HSE predicts that MgHg$_{2}$Zn$_{3}$Te$_{6}$ (Pmm2, #25) (at 2 GPa) has a theoretical lowest direct band-gap energy E$_{dir}$ of 1.468 eV. GGA-PBEsol predicts that In3N2As (I-4m2) has an average DOS within approximately ±0.2 eV of the Fermi level of 0.180 states/eV per atom, a G$_{Hill}$ of 26.99 GPa, an E$_{Hill}$ of 74.11 GPa, an elastic stiffness constant C$_{11}$ of 134.6 GPa, an elastic stiffness constant C$_{12}$ of 79.12 GPa and an elastic stiffness constant C$_{13}$ of 85.90 GPa. PET-OMat-S (machine-learned potential) gives CdZr$_{2}$Mo (P4/mmm, #123) a lowest q = 0 optical phonon frequency ν$_{opt}$ (minus sign if imaginary) of 89.26 cm-1. DFT-LDA predicts that Pb$_{3}$HfTi$_{2}$O$_{9}$ (Pm, #6) (remark: doubtful) has a harmonic average of the effective mass of holes over crystal directions of 0.506 m₀. GGA-PBEsol predicts that CoPd3 (P4/nmm) has a net spin moment of 0.61 Bohr magnetons per atom. Experimentally, CoPd3 (phase not stated) has a saturation moment per atom of 0.85 μB (extrapolated to 0 K and infinite field, magnetic induction). PET-OMAD-S+D3(BJ) (machine-learned potential) predicts that SnPtSSe$_{3}$ (Cm, #8) (remark: doubtful: it relaxed to a cell whose proportions differ from the given one's by over 8%) has a bulk modulus B$_{0}$ of 60 GPa. r²SCAN gives Nb4PbC2 (R-3m) an atomic volume of 15.5 Å³ per atom. HSE gives Sc$_{4}$Sb$_{2}$PSe (P4/mmm, #123) (on the lattice of Sc4As2PSe) a theoretical electronic band gap of 0.00 eV. r²SCAN gives La$_{5}$Ga$_{4}$ (C2/m, #12) an average DOS within approximately ±0.2 eV of the Fermi level of 0.771 states/eV per atom. rVV10 gives C12H4P2Se2 (P-1) an atomic volume of 14.3 Å³ per atom. r²SCAN gives Al$_{7}$P$_{2}$N$_{3}$Sb$_{2}$ (Cm, #8) a calculated density of 3.746 g/cm³, a mean nearest-neighbor separation of 2.095 angstrom, a unit-cell parameter a of 26.35 angstrom, a unit-cell parameter b of 3.534 angstrom, a c of 5.207 angstrom and a lattice angle β of the conventional cell of 101.2 °. GGA-PBEsol gives Hf$_{4}$FeCuP$_{2}$ (Pm, #6) an atomic volume of 15.9 Å³ per atom. GGA-PBEsol gives Y$_{4}$Ag$_{3}$Zn (P4/mmm, #123) an atomic volume of 22.6 Å³ per atom. r²SCAN gives BaMgPb (P4/nmm, #129) an average DOS within approximately ±0.2 eV of the Fermi level of 0.107 states/eV per atom, a G$_{Hill}$ of 20.88 GPa, an E$_{Hill}$ of 51.02 GPa, an elastic stiffness constant C$_{11}$ of 64.00 GPa, an elastic stiffness constant C$_{12}$ of 12.33 GPa and an elastic stiffness constant C$_{13}$ of 19.11 GPa. EV93 gives calcium cyanamide (CaCN$_{2}$) (P6$_{3}$/mmc, #194) a harmonic average of the effective mass of holes over crystal directions of 0.922 m₀. GFN1-xTB (tight binding) predicts that Si$_{2}$CGe (Cmm2, #35) has an average DOS within approximately ±0.4 eV of the Fermi level of 0.057 states/eV per atom. r²SCAN+rVV10 gives Cr$_{2}$MoTe$_{6}$ (C2/m, #12) (remark: doubtful) a net spin moment of 0.43 Bohr magnetons per atom. GGA-PBEsol predicts that La2Ni3ZnSb4 (P-4m2) has an atomic volume of 20.4 Å³ per atom. r²SCAN+rVV10 gives Hf2TaMoS8 (P3m1) a bulk modulus B$_{0}$ of 43 GPa. rVV10 predicts that C$_{16}$H$_{11}$BrO (P1, #1) (remark: doubtful) has a conduction-band effective mass of 5.76 m₀. TM gives Ga2B2As3Sb (P3m1) an average DOS within approximately ±0.2 eV of the Fermi level of 0.172 states/eV per atom. DFT-LDA gives Be2Zn2S3Se (P3m1) a formation energy per atom of -0.91 eV/atom. GGA-PBEsol predicts that rutile (titanium dioxide) has an elastic stiffness constant C$_{33}$ of 497.3 GPa, an elastic stiffness constant C$_{44}$ of 119.1 GPa and a Poisson's ratio (Hill) of 0.291. Measurements on it find a C33 of 483.95 GPa (rutile, single crystal, 298 K), a C44 of 124.43 GPa (rutile, single crystal, 298 K) and a Poisson's ratio of 0.281 (rutile, single crystal, 298 K, Hill average from single-crystal constants, Brillouin scattering). SevenNet-l3i5 (machine-learned potential) gives FeCo$_{4}$Pd$_{2}$Pt$_{3}$ (Pmm2, #25) an atomic volume of 13.6 Å³ per atom.